formula	space group	case	functional	remark	result
zinc-blende GaAs	F-43m	As on Ga's site next to Te on As's site, charge 0, spin 1/2, about C3v symmetry, nucleus: Ga with 4 As at 2.45 to 2.46 Å, 3.18 Å from the atom with the most spin, mean of 3 alike	PBEsol on HSE06 geometries	rough, as it's sensitive to the k-mesh; the isotropic part lacks core polarization	isotropic hyperfine parameter a(⁶⁹Ga) -5.79 MHz; anisotropic part (A∥ − a_iso)/2 of the ⁶⁹Ga hyperfine interaction -0.66 MHz
gallium phosphide GaP	-	Nb atom occupying a Ga lattice site	r2SCAN with HSE06 band edges	a charge may not be stable	highest stable charge q 2 e
tantalum carbide Ta2C	P-3m1, trigonal	N bound to the Ta vacancy, N adjacent to 5 Ta and 1 C, with off-site displacement of host C	PBEsol on rescaled r2SCAN geometries	not checked against measurements	interstitial N–vacancy binding energy without zero-point correction (positive = attractive) 1.15 eV; N–vacancy binding energy (relative to interstitial N, positive for attraction, with r2SCAN ZPE correction) 1.15 eV
diamond cubic Si	Fd-3m	Ca on Si's site	r2SCAN with HSE06 band edges	a charge may not be stable; not converged with the cell's size	zero-phonon line energy E_ZPL for capture of an electron by the defect with charge +1 0.61 eV
aqueous peroxyacetic-acid/HF oxidation of the Ge-Si bond in Ge(OH)3-SiH3 (a SiGe cluster model)	-	3 additional explicit water molecules, 1 M preassociated etchant, stepwise oxidation	LC-ωPBE-D3(BJ)/SMD//B3LYP-D4	this method missed its lab check; no saddle was found, so a constrained structure stands in for it	Gibbs energy of the fifth transition state relative to the separated reactants (Si-O forms, 25 °C) 15.1 kJ/mol; Gibbs energy of the seventh transition state relative to the separated reactants (Si-F breaks and H transfer, 25 °C) 52.9 kJ/mol
a shorted capacitor of polar (Pca21) Hf0.5Zr0.5O2 (001) between Ti-ended TiN(111) electrodes	-	8 cation planes thick, ordered alloy, rock-salt TiN strained to fit the film, single domain, polarization counted from cubic fluorite, with Al in place of all the outermost cations and 1/2 O removed for each outermost cation at its top interface, polarized toward the top interface	PBEsol on r2SCAN+rVV10 geometries	not checked against measurements; an interface reacted; the reference film became distorted at an interface	change in the top electron barrier on going from the stoichiometric to the off-stoichiometric interface 0.16 eV
amorphous indium zinc oxide with an atomic In:Zn ratio of 2:1	-	O atom (of a hydroxyl; neighbours Zn at 2.05 Å (which has 5 O), In at 2.20 Å (6 O); H at 0.969 Å; 0.97 Å from the defect) at interstitial H (charge +1; as a hydroxyl; nearest metals Zn at 2.4 Å, In at 2.6 Å, In at 2.8 Å, In at 2.8 Å and In at 3.4 Å), broadening of 1 eV, energy axis shifted so the ZnO peak matches experiment	LAK with a full core hole on r2SCAN geometries	such values missed their lab check; a learned potential made the glass; includes a lasting rearrangement of the glass	X-ray absorption onset E_onset at the O K edge (0.25 Mb criterion) 532.46 eV; normalized first moment of the O K-edge XAS spectrum over 528–548 eV 538.93 eV; energy of the 1st of 2 peaks in the oxygen K-edge X-ray absorption spectrum 535.3 eV; O K-edge absorption peak energy (2nd of 2 peaks) 538.6 eV
adsorbate-free AlN(10-10)	-	ordered monolayer of the thiol C11H24OS (R-SH → RS* + H*, R = 11-hydroxyundecyl, H* on a surface anion), grafting density 3.24 molecules/nm², 1 per simulation cell	rev-vdW-DF2	this kind of calculation missed its lab check; such tilts were far too large	tail-group tilt (from surface normal) 53 degrees
Re/Mo(110) (single adatom)	-	-	r2SCAN+rVV10	-	minimum adatom–Mo distance in the ground-state adsorption geometry 2.37 angstrom; height above the topmost atom of the clean surface at the most stable adsorption site 1.77 angstrom; Bader charge at the most stable site -0.56 e; size of the adatom's Hirshfeld spin moment at its lowest-energy binding site 0.00 μB
gaseous [AlH3]2	-	name: aluminium trihydride dimer	binary-encounter-Bethe (BEB) theory on G0W0 levels//ωB97X-D3(BJ)	not checked against measurements	total electron-impact ionization cross section at 100 eV 7.88 Å²; total electron-impact ionization cross section at 200 eV 5.68 Å²; total electron-impact ionization cross section at 500 eV 3.09 Å²; total electron-impact ionization cross section at 1000 eV 1.81 Å²
alpha-quartz SiO2	P3221	B on Si's site next to interstitial Na, charge +1, spin 1/2, about C1 symmetry, nucleus: Na with 6 O at 2.20 to 2.62 Å, part of the defect, 2.26 Å from the atom with the most spin	DD-PBE0 on HSE06 geometries	not fully relaxed	C_Q(²³Na) -4.24 MHz; spin density integrated over the atom's Voronoi cell -0.001 electrons
(0001) surface of LaF3	-	reaction La* + 3 F* + 2 Hacnac(g) → La vacancy + LaF(acnac)2(g) + 2 HF(g) (acnac = 4-iminopent-2-en-2-olate) at a top La atom (originally bonded to 9 F), 1.33 nm² surface cell	rev-vdW-DF2//r2SCAN+rVV10	r2SCAN+rVV10 missed its lab check on which materials etch	overall reaction energy, normalised to the number of atoms removed 5.61 eV
a-InGaZnO (In:Ga:Zn = 1:3:6) with one O atom replaced by F	-	where the host O had bonds of 1.83 Å to Ga, 2.04 Å to Zn and 2.13 Å to In	r2SCAN	a learned potential made the glass; not checked against measurements; one site in one model	Fermi level, counted upwards from the conduction band minimum, at which the ion takes two electrons and parts into a neutral O vacancy and a distant ion (charge +1) 0.26 eV
reaction cyclo[CCHCHCHCH]* → CHCHCHCHC* on Si/Ti-terminated C54-TiSi2(131) (axes a < b < c)	-	-	harmonic transition-state theory on optB88-vdW//rev-vdW-DF2	the same calculation in rev-vdW-DF2 missed its lab check on barriers	log10(k_1/s⁻¹), forward step, T = 200 °C -3.6; log10(k_1/s⁻¹), forward step, T = 300 °C -0.6; log10(k_1/s⁻¹), forward step, T = 400 °C 1.6; common logarithm of the rate constant of the back reaction in s⁻¹ at 300 °C 3.1
zinc oxide ZnO	-	Ag-Li pair (Ag_{Zn}–Li_{Zn}), charge -1, spin 1/2, about Cs symmetry, nucleus: Zn with 4 O at 1.92 to 1.98 Å, 3.21 Å from the atom with the most spin, mean of 2 alike	HSE06	the isotropic part lacks core polarization	isotropic hyperfine coupling constant of ⁶⁷Zn -7.32 MHz; axial hyperfine parameter b(⁶⁷Zn) (where A∥ = a + 2b) -0.53 MHz
amorphous In-Ga-Zn oxide (In:Ga:Zn = 1:1:2)	-	O atom (neighbours Ga at 1.82 Å (which has 4 O), Ga at 1.86 Å (3 O), Zn at 1.97 Å (4 O); 3.42 Å from the defect) at an O vacancy with one H 2.2 Å away (charge 0; as H on metal; the missing O was bonded to 2 Ga and 1 Zn; the metals nearest to the vacant site are Ga at 1.9 Å, Zn at 2.5 Å, Ga at 2.7 Å, Zn at 3.1 Å and Zn at 3.2 Å)	HSE06 on r2SCAN geometries	not checked against measurements; a learned potential made the glass; this form is never the stable one in HSE06	¹⁷O Fermi contact term -71.0 MHz; smallest-magnitude principal value of the ¹⁷O hyperfine tensor -58.1 MHz; intermediate-magnitude principal component of the oxygen-17 hyperfine interaction -58.8 MHz; ¹⁷O hyperfine principal value (largest in magnitude) -96.0 MHz
one Ar atom on free-standing monolayer 1H-WSe2 with two Se vacancies, one in each face and as close as they can be	-	-	transition-state theory on HSE06-D3(BJ) on r2SCAN+rVV10 geometries	not checked against measurements; bonds of the sheet break open; new bonds form within the sheet; rough, by a factor of ten or more; no tunnelling	log10(k/s⁻¹) for crossing the permeation barrier, per pore, from the gas at 1 bar and 25 °C -79.8; log10(k/s⁻¹) for crossing the permeation barrier, per pore, from the gas at 1 bar and 400 °C -31.9
amorphous multicomponent oxide with In, Ga and Zn cations in a mole ratio of 2:3:1	-	In atom (bonded to 6 O; 3.83 Å from the defect) at interstitial H (charge -1; as a hydroxyl; nearest metals Ga at 2.3 Å, Ga at 2.3 Å, Ga at 2.7 Å, In at 2.8 Å and In at 2.9 Å)	HSE06 on r2SCAN geometries	such values missed their lab check, which had only other elements; a learned potential made the glass; metals trap two of the electrons, and in HSE06 such forms are almost never as stable as charge +1	¹¹⁵In C_Q -253 MHz
amorphous multicomponent oxide with In, Ga and Zn cations in a mole ratio of 1:1:4	-	Zn atom (bonded to 4 O; 2.33 Å from the defect) at an O vacancy with one H 3.6 Å away (charge -1; as H on metal; the missing O was bonded to 2 In and 2 Zn; the metals nearest to the vacant site are In at 1.8 Å, In at 2.1 Å, Zn at 2.3 Å, Zn at 2.4 Å and In at 3.5 Å)	r2SCAN	not checked against measurements; a learned potential made the glass; it may ionize in a larger cell; metals trap two of the electrons, and in HSE06 such forms are almost never as stable as charge +1; without the cell's charged background, about 0.2 eV higher per unit of positive charge; with the core hole its sign may differ	initial-state ΔBE(Zn 1s) vs. the Zn mean in the defect-free film 0.63 eV; Zn 1s BE shift (initial state only, same atom, defective minus pristine) 0.29 eV
O interstitial near the amorphous SiO2/monolayer MoS2 interface	-	0.1 Å into the monolayer MoS2 from interface 1, bonded to 1 S at charge 0, bonded to 1 S at charge -2	HSE06+D3(BJ)	one site in one model; one charge is only metastable; includes a wider rearrangement of the stack; not converged with the cell's size; a charge may be bound only by the small cell; this method missed its lab check	trap energy above the valence band of 1L MoS2, -1/-2 transition 2.39 eV; thermodynamic (-1/-2) charge-state transition level below the CB minimum of single-layer MoS2 -0.27 eV; defect level (-1/-2) above E_V of a-SiO2 5.09 eV; (-1/-2) charge transition level below the CBM of amorphous SiO2 2.39 eV
amorphous As2Se3	-	reaction Se-Se + H2O → Se-OH + H-Se of one molecule with one Se-Se bond, at one 2.46 Å bond picked for a low transition state, with the attacked Se bonded to 1 As and 1 Se, and the leaving Se to 1 As and 1 Se at an angle of 80° to the bond	transition-state theory on r2SCAN+rVV10	not checked against measurements; a learned potential made the glass; no tunnelling or back reaction	log₁₀(k_0/s⁻¹) at 900 °C, with the zero-point term absorbed into the prefactor k_0 12.2
amorphous indium zinc oxide with an atomic In:Zn ratio of 1:2	-	O atom (bonded to 1 In and 3 Zn; 3.18 Å from the defect) (the higher in coupling of 2 such) at an O vacancy holding one H (charge -1; as H on metal; the missing O was bonded to 3 In and 2 Zn; nearest metals In at 1.8 Å, Zn at 2.1 Å, In at 2.3 Å, In at 2.8 Å and Zn at 2.9 Å)	r2SCAN	such values missed their lab check; a learned potential made the glass; it may ionize in a larger cell; metals trap two of the electrons, and in HSE06 such forms are almost never as stable as charge +1	NQCC C_Q for ¹⁷O 2.15 MHz; EFG asymmetry parameter η 0.52
Mg_5 cluster on the clean TaC(100) surface	-	most stable structure located, not reacted with the substrate	PBEsol	the same calculation in r2SCAN+rVV10 missed its lab check; a larger cell may hold a lower, longer shape	E_b = [n E_adatom/slab − E_cluster/slab − (n − 1) E_slab]/n 0.56 eV; E_detach (one atom to an isolated adatom) 0.53 eV; excess energy per atom relative to the bulk metal -0.06 eV; E_b = (E_slab + n E_atom − E_cluster/slab)/n 1.78 eV; splitting energy into 3-atom + 2-atom adsorbed clusters 0.79 eV
CH2C(CH2)NCH* → CH2C(CH2)N* + CH* on the Ni/Si-terminated NiSi(010) surface (b < a < c)	-	-	r2SCAN+rVV10//rev-vdW-DF2	not checked against measurements	energy of reaction with all species adsorbed separately -0.67 eV